## (01-12) surface of GaF3 with one extra GaF3 unit, reaction Ga(acac)2* + F* + Sn(acac)2(g) → Ga(acac)3* + SnF(acac)(g) at the added Ga atom (originally bonded to 6 F), surface area of 2.01 nm² per cell
ωB97M-V//r2SCAN+rVV10 results
remark: not checked against measurements; a state may be metastable; crowded by its periodic images
reaction energy ΔE for taking up the ligand: 0.18 eV

## adatom on Co(0001), reaction Co* + CH3COOH(g) → Co(CH3COO)* + 0.5 H2(g) at the added Co atom (originally bonded to 3 Co), surface area of 1.31 nm² per cell
RPBE//r2SCAN+rVV10 results
remark: not checked against measurements
reaction energy ΔE for taking up the ligand: -0.54 eV

## amorphous AlOF, reaction AlBr2* + F* + HBr(g) → AlBr3* + HF(g) at a top Al atom (originally bonded to 4 F and 2 O), in a rebuilt form of the surface, 1.39 nm² cell
RPBE//r2SCAN+rVV10 results
remark: not checked against measurements; a state may be metastable; one site of one small amorphous model
reaction energy ΔE for taking up the ligand: 1.28 eV

## β-Ga2O3(010) slab with a fluorinated surface holding 11.6 F per nm², reaction Ga* + NH3(g) → Ga(NH3)* at a top Ga atom (originally bonded to 3 F and 2 O), surface area of 1.37 nm² per cell
HSE06-D3(BJ)//r2SCAN+rVV10 results
remark: not checked against measurements; the surface is metastable, as it has a lower form
reaction energy ΔE for taking up the ligand: -2.16 eV

## amorphous Al2O3 surface with an F coverage of 7.2 nm⁻², reaction Al(NMe2)2* + F* + Ga(NMe2)3(g) → Al(NMe2)3* + GaF(NMe2)2(g) at a top Al atom (originally bonded to 2 O and 2 F), surface area of 1.11 nm² per cell
rev-vdW-DF2//r2SCAN+rVV10 results
remark: not checked against measurements; a state may be metastable; one patch of a glass that a learned potential made; the surface is metastable, as it has a lower form
reaction energy ΔE for taking up the ligand: 0.40 eV

## (100) surface of HfF4 with one extra HfF4 unit, reaction Hf(hfac)3* + F* + Hhfac(g) → Hf(hfac)4* + HF(g) at the added Hf atom (originally bonded to 6 F), surface area of 1.52 nm² per cell
RPBE//r2SCAN+rVV10 results
remark: not checked against measurements; a state may be metastable; crowded by its periodic images
reaction energy ΔE for taking up the ligand: 0.48 eV

## MgF2 surface with (110) orientation, reaction MgBr* + F* + SiBr4(g) → MgBr2* + SiFBr3(g) at a top Mg atom (originally bonded to 5 F), surface area of 1.58 nm² per cell
ωB97M-V//r2SCAN+rVV10 results
remark: not checked against measurements; a state may be metastable
reaction energy ΔE for taking up the ligand: -0.27 eV

## CuCl2 surface with (001) orientation, reaction Cu* + TMEDA(g) → Cu(TMEDA)* (TMEDA = tetramethylethylenediamine) at a top Cu atom (originally bonded to 4 Cl), surface area of 1.67 nm² per cell
r2SCAN+rVV10 results
remark: not checked against measurements; a lower magnetic state may exist; a state may be metastable
reaction energy ΔE for taking up the ligand: -0.80 eV